Calculated properties

| formula | space group | method | calculated energy difference ΔE (absorption onset minus band gap) [eV] | direct absorption edge (α = 10 μm⁻¹) [eV] | direct absorption coefficient at 589 nm [per μm] | ideal solar cell efficiency η (thickness L = 0.5 μm, direct absorption) [%] |
|---|---|---|---|---|---|---|
| Au5O2Rb7 | Immm, No. 71 | r²SCAN shifted to the HSE06 gap | 0.71 | 3.62 | 0.87 | 15.1 |
| Br8In3Tl3V | R-3m, No. 166 | r²SCAN+U+rVV10 shifted to the HSE06 gap | 0.48 | 3.30 | 0.13 | 13.6 |
| Ca2H5Ir | I4mm, No. 107 | r²SCAN shifted to the HSE06 gap | 0.00 | 2.14 | 9.5 | 30.2 |
| Cu2S3Si | Fdd2, No. 43 | r²SCAN shifted to the HSE06 gap | 0.26 | 3.07 | 0.00 | 14.0 |
| CdO2Zn | P3m1, No. 156 | r²SCAN shifted to the HSE06 gap | 0.32 | 2.48 | 5.7 | 22.6 |
| BaMnS2 | P4/nmm | r²SCAN+rVV10 shifted to the HSE06 gap | 0.39 | 3.02 | 0.12 | 13.4 |
| MnScO3 | P63cm | r²SCAN+U shifted to the HSE06 gap | 0.02 | 4.18 | 0.00 | 8.1 |
| AgClS | Cm, No. 8 | r²SCAN+rVV10 shifted to the HSE06 gap | 0.63 | 1.28 | 55 | 10.4 |